{"compound": "Be/Ti co-substituted wurtzite AlN with cation-site fractions of 12.5% Be and 12.5% Ti", "system": "zero pressure, one Al₃₆Be₆Ti₆N₄₈ SQS", "method": "GGA-PBEsol", "remark": "the same calculation in r2SCAN+rVV10 missed its lab check", "kt2 (electromechanical coupling) [%]": 14.6}
{"compound": "Al₃Ta (tantalum trialuminide)", "space_group": "I4/mmm, no. 139", "system": "antisite Ta on the Al sublattice, Al on 4d in the ideal crystal, tetragonal D0_22 polymorph", "method": "r²SCAN + dilute-defect thermodynamics", "remark": "not checked against measurements", "effective energy of formation of the defect at low temperature, stoichiometric crystal [eV]": 1.84}
{"compound": "rearranged form of amorphous SiO2 with OH, after replacing 4.1 OH per nm² by Cl", "system": "removal of one surface atom as SiCl4(g), 1.45 nm² cell", "method": "rev-vdW-DF2//r²SCAN+rVV10", "remark": "not checked against measurements; a rebuilt layer, which a real surface needn't reach; an upper bound; one patch of a glass that a learned potential made", "minimum removal energy over the sites sampled, any ligands coming from the surface [eV]": 8.21}
{"compound": "the gas-phase dissociative electron attachment e⁻ + ZrCl2(OiPr) → ZrCl(OiPr)⁻ + Cl", "method": "r²SCAN-D4//ωB97X-D3(BJ)", "remark": "not checked against measurements", "thermochemical threshold at 0 K [eV]": 4.52}
{"compound": "Ti₂N (dititanium nitride)", "space_group": "P4₂/mnm, no. 136", "system": "O bound to the Ti vacancy, O with 5 Ti and 2 N neighbors", "method": "r²SCAN", "O Bader charge [e]": -1.33, "oxygen atomic volume V from Bader partitioning [Å³]": 10.7}
{"compound": "B2 adsorbed on Si-terminated tetragonal WSi2(112)", "method": "RPBE//rev-vdW-DF2", "remark": "the same calculation in rev-vdW-DF2 missed its lab check", "ΔE_f [BH₃(g)/H₂(g) reference] [eV]": -0.81}
{"compound": "the gas-phase ion-pair formation e⁻ + FeCl(CO)2 → Fe(CO)2⁺ + Cl⁻ + e⁻", "method": "ωB97M-V//ωB97X-D3(BJ)", "remark": "not checked against measurements; a ground state's spin is unsure", "thermochemical threshold at 0 K [eV]": 6.98}
{"compound": "HfSiO4", "space_group": "I41/amd", "system": "vacancy of O, net spin 0 μB at charge 0 and 1 μB at charge -1", "method": "r²SCAN", "remark": "one charge is never the lowest (negative U); such energies were too low in their lab check", "vertical photoionisation energy for electron release from charge state -1 [eV]": 2.01, "vertical transition energy for radiative hole capture, initial charge state -1 [eV]": 3.98}
{"compound": "the aqueous cleavage of the Si-O bond of Si(OH)-O at a corner of the prism Si6O9, on the edge between its two triangles, whose other corners bear H (a cluster model of SiO2) by H3PO4", "system": "3 further explicit waters, etchant at 1 mol/L, associative path", "method": "ωB97M-V/SMD//B3LYP-D4", "remark": "this method missed its lab check", "electronic energy of the pre-reaction complex with respect to the separated reactants [kJ mol⁻¹]": -48.6, "ΔE_elec of TS1 (Si-O formation) vs. separated reactants [kJ mol⁻¹]": -18.7, "electronic energy of the intermediate (IM, adduct) relative to the separated-reactant asymptote [kJ mol⁻¹]": -27.7, "electronic energy of transition state 2, where the silicon–oxygen bond breaks and 2 hydrogen transfers occur, relative to infinitely separated reactants [kJ mol⁻¹]": 23.2, "electronic energy of the product complex relative to the isolated reactants [kJ mol⁻¹]": -38.5}
{"compound": "gas-phase dissociative ionization e⁻ + ZrCp(NMe2)3 → ZrCp(NMe2)2⁺ + NMe2 + 2 e⁻", "method": "r²SCAN-D4//ωB97X-D3(BJ)", "remark": "not checked against measurements", "thermochemical threshold at 0 K [eV]": 8.56}
{"compound": "the gas-phase dissociation LaCl3 → LaCl2 + Cl", "method": "CCSD(T)//ωB97X-D3(BJ)", "remark": "not checked against measurements", "ΔE_diss(0 K) [eV]": 5.27}
{"compound": "amorphous TiO₂ surface with an OH density of 4.1 nm⁻²", "system": "reaction aniline → aniline* (which only swaps a proton with the surface), 1.46 nm² supercell", "method": "r²SCAN+rVV10", "remark": "one patch of a glass that a learned potential made; the saddle may be that of another motion", "Bader net atomic charge of the reacting Ti at the saddle point [e]": 2.31, "Bader net atomic charge of the reacting O at the saddle point [e]": -1.20, "Bader net atomic charge of the reacting N at the saddle point [e]": -1.25, "Bader net atomic charge of the reacting H at the saddle point [e]": 0.62}